DFT results

formula; functional; smallest bond length between N of the adsorbate and W of the surface [Å]; N-H bond length of the adsorbed species [Å]; N-N bond length of the adsorbed species [Å]
NHNH on the (110) surface of tungsten; rev-vdW-DF2; 2.11; 1.03; 1.49